{"compound": "amorphous Ga-Zn oxide (Ga:Zn = 5:1)", "system": "O atom (bonded to 3 Ga; to 2 Ga and 1 Zn without the defect; 3.33 Å from the defect) at an O vacancy with two H 2.7 and 4.2 Å away (charge +2; as one H on metal and a hydroxyl; the missing O was bonded to 3 Ga; the metals nearest to the vacant site are Ga at 2.0 Å, Ga at 2.1 Å, Ga at 2.4 Å, Ga at 2.8 Å and Ga at 3.4 Å)", "method": "r2SCAN", "remark": "not checked against measurements; a learned potential made the glass; without the cell's charged background, about 0.2 eV higher per unit of positive charge; with the core hole its sign may differ", "O 1s BE shift (initial state only) vs. mean O BE of the defect-free film [eV]": 0.41, "ΔEB(O 1s, initial state) with respect to the same site in the defect-free cell [eV]": 0.57}
{"compound": "amorphous Ga-Zn oxide (Ga:Zn = 2:1)", "system": "O atom (bonded to 2 Ga and 1 Zn; 3.03 Å from the defect) at an O vacancy (charge +2; the missing O was bonded to 2 Ga and 1 Zn; nearest metals Zn at 1.8 Å, Ga at 2.1 Å, Ga at 2.6 Å, Zn at 3.0 Å and Ga at 3.3 Å)", "method": "r2SCAN", "remark": "not checked against measurements; a learned potential made the glass; without the cell's charged background, about 0.2 eV higher per unit of positive charge; with the core hole its sign may differ", "O 1s BE shift (initial state only) vs. mean O BE of the defect-free film [eV]": -0.08, "ΔEB(O 1s, initial state) with respect to the same site in the defect-free cell [eV]": 0.04}
{"compound": "amorphous mixed oxide of indium, gallium and zinc in the atomic proportions 3:2:1", "system": "O atom (bonded to 2 In and 1 Ga; 3.08 Å from the defect) at an O vacancy (charge +2; the missing O was bonded to 3 In and 1 Ga; nearest metals In at 2.3 Å, In at 2.4 Å, Ga at 2.4 Å, In at 2.5 Å and Ga at 3.7 Å)", "method": "r2SCAN", "remark": "not checked against measurements; a learned potential made the glass; without the cell's charged background, about 0.2 eV higher per unit of positive charge; with the core hole its sign may differ", "O 1s BE shift (initial state only) vs. mean O BE of the defect-free film [eV]": -0.62, "ΔEB(O 1s, initial state) with respect to the same site in the defect-free cell [eV]": 0.00}
{"compound": "amorphous In-Ga mixed oxide with a molar In-to-Ga ratio of 2:1", "system": "O atom (bonded to 3 In and 1 Ga; 2.80 Å from the defect) at an O vacancy holding two H (charge +2; as one H on metal and a hydroxyl; the missing O was bonded to 2 In and 1 Ga; nearest metals Ga at 1.9 Å, In at 2.2 Å, In at 2.2 Å, In at 3.4 Å and In at 3.7 Å)", "method": "r2SCAN", "remark": "not checked against measurements; a learned potential made the glass; without the cell's charged background, about 0.2 eV higher per unit of positive charge; with the core hole its sign may differ", "O 1s BE shift (initial state only) vs. mean O BE of the defect-free film [eV]": 0.65, "ΔEB(O 1s, initial state) with respect to the same site in the defect-free cell [eV]": 0.15}
{"compound": "amorphous In-Ga-Zn oxide (In:Ga:Zn = 1:3:2)", "system": "O atom (bonded to 1 In, 1 Ga and 1 Zn; 3.42 Å from the defect) at an O vacancy holding one H (charge -1; as H on metal; the missing O was bonded to 2 Ga and 1 Zn; nearest metals Ga at 1.5 Å, Ga at 1.7 Å, Zn at 2.3 Å, Ga at 3.2 Å and Ga at 3.3 Å)", "method": "r2SCAN", "remark": "not checked against measurements; a learned potential made the glass; metals trap two of the electrons, and in HSE06 such forms are almost never as stable as charge +1; without the cell's charged background, about 0.2 eV higher per unit of positive charge; with the core hole its sign may differ", "O 1s BE shift (initial state only) vs. mean O BE of the defect-free film [eV]": 0.04, "ΔEB(O 1s, initial state) with respect to the same site in the defect-free cell [eV]": 0.02}
{"compound": "amorphous Ga2O3", "system": "O atom (bonded to 3 Ga; 3.80 Å from the defect) at interstitial H (charge -1; as a hydroxyl; nearest metals Ga at 2.4 Å, Ga at 2.5 Å, Ga at 2.7 Å, Ga at 2.9 Å and Ga at 3.2 Å)", "method": "r2SCAN", "remark": "not checked against measurements; a learned potential made the glass; metals trap two of the electrons; includes a lasting rearrangement of the glass; without the cell's charged background, about 0.2 eV higher per unit of positive charge; with the core hole its sign may differ", "O 1s BE shift (initial state only) vs. mean O BE of the defect-free film [eV]": -0.55, "ΔEB(O 1s, initial state) with respect to the same site in the defect-free cell [eV]": 0.23}
{"compound": "amorphous In-Zn mixed oxide with a molar In-to-Zn ratio of 2:1", "system": "O atom (bonded to 2 In and 2 Zn; to 2 In and 1 Zn without the defect; 2.94 Å from the defect) at interstitial H (charge -1; as H on metal; nearest metals Zn at 1.6 Å, Zn at 1.8 Å, Zn at 2.9 Å, In at 2.9 Å and In at 3.1 Å)", "method": "r2SCAN", "remark": "not checked against measurements; a learned potential made the glass; usually not the lowest form at this charge; without the cell's charged background, about 0.2 eV higher per unit of positive charge; with the core hole its sign may differ", "O 1s BE shift (initial state only) vs. mean O BE of the defect-free film [eV]": -0.40, "ΔEB(O 1s, initial state) with respect to the same site in the defect-free cell [eV]": 0.01}
{"compound": "amorphous InGaZnO4", "system": "O atom (bonded to 3 In and 1 Zn; 2.33 Å from the defect) at an O vacancy holding one H (charge -1; as H on metal; the missing O was bonded to 3 In; nearest metals In at 1.7 Å, In at 1.8 Å, In at 2.2 Å, Zn at 3.1 Å and In at 3.2 Å)", "method": "r2SCAN", "remark": "not checked against measurements; a learned potential made the glass; it may ionize in a larger cell; metals trap two of the electrons, and in HSE06 such forms are almost never as stable as charge +1; without the cell's charged background, about 0.2 eV higher per unit of positive charge; with the core hole its sign may differ", "O 1s BE shift (initial state only) vs. mean O BE of the defect-free film [eV]": -0.04, "ΔEB(O 1s, initial state) with respect to the same site in the defect-free cell [eV]": -0.15}